Computed values

ZnO:H (P6₃mc) with [H] = 5.9×10²⁰ cm⁻³ (1.39% of O sites) (periodic array of neutral dopants, at the undoped r2SCAN lattice, site symmetry 3m) was studied in r²SCAN (remark: not checked against measurements), where its average H nearest-neighbor distance equals 2.054 Å, its shortest bond length around H equals 1.933 Å, its largest first-shell H–neighbor separation equals 2.419 Å, its deviation of the hydrogen position from the ideal site equals 0.15 Å and its average first-nearest-neighbor (1NN) distance at the host site prior to substitution equals 1.973 Å.